Computed values

formula, symmetry, method, remark, result
hexagonal WS2(0001)/orthorhombic CaSc2O4(100) interface, -, r2SCAN+rVV10 with HSE06 band edges, -, VBM of WS2 relative to CaSc2O4 0.352 eV; CBM of WS2 relative to CaSc2O4 -3.34 eV
X1-La2SiO5(010)/rhombohedral YOF(0001) interface, -, r2SCAN+rVV10 with HSE06 band edges, -, VBM of La2SiO5 relative to YOF 0.507 eV; CBM of La2SiO5 relative to YOF 0.0890 eV
cubic Ir(100)/rock-salt MgO(100) interface, -, r2SCAN+rVV10 with HSE06 band edges, this method failed a lab check: a barrier's change between two metals on one substrate, electron barrier height 3.97 eV; hole barrier height 2.72 eV
cubic Lu2Ti2O7(110) deposited on cubic ZnSe(110), -, r2SCAN+rVV10, -, ideal work of separation (W_sep) 0.438 J m⁻²; shortest film–substrate distance 2.00 angstrom; dipole potential step across the interface -1.43 eV
ZnGa2GeP4, No. 82, G₀W₀@r2SCAN (with r2SCAN's spin-orbit coupling added), -, smallest direct bandgap in single-shot GW (G₀W₀) with spin–orbit effects 1.96 eV; calculated G₀W₀+SOC gap difference E_g(direct) − E_g(fundamental) 0.19 eV
ZrSiSe/1L WSe2, -, r2SCAN+rVV10, -, work of separation without relaxation 0.291 J m⁻²; vertical distance between the monolayer and the surface 3.45 angstrom; WF of the contact 4.96 eV; ΔE_vac on adding the sheet 0.00608 eV
P63mc CdSe(11-20) on P21/m Zn3Mo2O9(001), -, r2SCAN+rVV10, -, ideal work of separation (W_sep) 0.713 J m⁻²; shortest film–substrate distance 2.26 angstrom; dipole potential step across the interface -1.43 eV
Fm-3m RbCl(100) on Cmce P(010), -, r2SCAN+rVV10 with HSE06 band edges, -, VBM of RbCl relative to P -2.60 eV; CBM of RbCl relative to P 3.30 eV
DyScRu4Si2C2, Amm2, r2SCAN meta-GGA, -, shear modulus G 77 GPa; E-modulus 206 GPa
P63/mmc BN(0001) on C2/m MnPS3(001), -, r2SCAN+rVV10, -, ideal work of separation (W_sep) 0.307 J m⁻²; shortest film–substrate distance 3.42 angstrom; dipole potential step across the interface -0.0926 eV
cubic NaCl(100) deposited on hexagonal CaP(10-10), -, r2SCAN+rVV10, -, ideal work of separation (W_sep) 0.600 J m⁻²; shortest film–substrate distance 2.78 angstrom; dipole potential step across the interface -0.903 eV
hexagonal Cd(10-10) deposited on zinc-blende BeTe(110), -, r2SCAN+rVV10, -, shortest film–substrate distance 2.68 angstrom; dipole potential step across the interface -0.207 eV